* Cs2TeI2Cl4 [I4/mmm], start: r²SCAN: G0W0@r²SCAN lowest direct QP gap from one-shot GW starting from r2SCAN 3.22 eV, difference between the direct and fundamental band gaps (G0W0 from r2SCAN) 0.26 eV
* LiScF4 [I41/a], start: r²SCAN: G0W0@r²SCAN lowest direct QP gap from one-shot GW starting from r2SCAN 11.28 eV, difference between the direct and fundamental band gaps (G0W0 from r2SCAN) 0.04 eV
* Rb2Th2P3F [R-3m]: G0W0@r²SCAN lowest direct QP gap from one-shot GW starting from r2SCAN 1.82 eV, difference between the direct and fundamental band gaps (G0W0 from r2SCAN) 0.13 eV
* CdInGaTe4 [I-4]: G0W0@r²SCAN lowest direct QP gap from one-shot GW starting from r2SCAN 2.03 eV, difference between the direct and fundamental band gaps (G0W0 from r2SCAN) 0.00 eV
* KSeCN [P21/c], start: r²SCAN: G0W0@r²SCAN lowest direct QP gap from one-shot GW starting from r2SCAN 6.60 eV, difference between the direct and fundamental band gaps (G0W0 from r2SCAN) 0.00 eV
* InGa3Se6 [P1]: G0W0@r²SCAN lowest direct QP gap from one-shot GW starting from r2SCAN 2.25 eV, difference between the direct and fundamental band gaps (G0W0 from r2SCAN) 0.00 eV
* Al2Se3 [Cc]: G0W0@r²SCAN lowest direct QP gap from one-shot GW starting from r2SCAN 3.59 eV, difference between the direct and fundamental band gaps (G0W0 from r2SCAN) 0.00 eV; vs experiment: band gap 3.1 eV (α, monoclinic)
* K4Ca3(CO3)5 [P-62m]: G0W0@r²SCAN lowest direct QP gap from one-shot GW starting from r2SCAN 8.19 eV, difference between the direct and fundamental band gaps (G0W0 from r2SCAN) 0.03 eV